Computed values

formula; case; functional; remark; log10(reaction probability per collision from the gas) at 300 °C, site blocking by the layer ignored
reaction MoH2(EtCp)2* → MoH2(EtCp)* + (EtCp)* on Mo(110) precovered with 9.1 O per nm²; 1.75 nm² cell; harmonic transition-state theory on r²SCAN+rVV10//rev-vdW-DF2; "the same calculation in rev-vdW-DF2 missed its lab check on clean surfaces' barriers; may be too fast, as any rise to the separated fragments isn't counted"; 0.0
*(CH3)2NNH2 → *CH3N(CH2)NH2 + *H on CH2CHCH2*-precovered Ru(0001), 2.9 CH2CHCH2* nm⁻²; 1.02 nm² cell; harmonic transition-state theory on RPBE//rev-vdW-DF2; "any barrier to entering the layer is left out; may be too fast, as any rise to the separated fragments isn't counted"; -18.6